Simulation summary

When Na2Mn2PdO6 [C2/m] is calculated with r²SCAN+U shifted to the HSE06 gap, the n at 589 nm along the indicatrix axis 5° from the crystallographic c axis is 2.05, the refractive index at 589 nm nearly normal to the bc plane is 2.37 and the refractive index along the b axis at 589 nm is 2.51.
When YNiHf2N4 [Cmcm] is calculated with r2SCAN, the product of resistivity and electron mean free path along the least favourable axis is 109 ×10⁻¹⁶ Ω m².
When Co3Pt [Pmmm] is calculated with r2SCAN, the Pt local moment is 0.37 μ_B.
When Mg8Rh2Zn [C2/m] is calculated with r2SCAN, the calculated bandgap is 0.00 eV.
When Yb2Fe12P7 [P-6] is calculated with r2SCAN, the Yb 5d PDOS at E_F (states/eV/Yb atom) is 0.23, the Yb 4f PDOS at E_F (states/eV/Yb atom) is 0.72, the Fe 3d PDOS at E_F (states/eV/Fe atom) is 0.70 and the P 3p PDOS at E_F (states/eV/P atom) is 0.16.
We ran r2SCAN on Y2Ag5Zn12 [R-3m] and found that its density of states at the Fermi level is 0.35 per eV per atom.
We ran r2SCAN on Cs2ZrAs2O6 [P-3m1] and found that its magnitude of the Zr quadrupole coupling constant is 2.76 MHz, its highest Zr NQR frequency is 0.828 MHz, its zz component of the As electric-field-gradient tensor in its principal axis system is -25.2 ×10²¹ V/m², its As-site field-gradient asymmetry parameter is 0.00, its magnitude of the As quadrupole coupling constant is 189 MHz and its highest As NQR frequency is 94.7 MHz.
We ran r²SCAN+U on Zn2CoF6 [C2/c] and found that its zz component of the Zn electric-field-gradient tensor in its principal axis system is 3.98 ×10²¹ V/m², its Zn-site field-gradient asymmetry parameter is 0.50, its magnitude of the Zn quadrupole coupling constant is 11.7 MHz, its highest Zn NQR frequency is 3.37 MHz, its zz component of the Co electric-field-gradient tensor in its principal axis system is -8.56 ×10²¹ V/m² and its Co-site field-gradient asymmetry parameter is 0.54.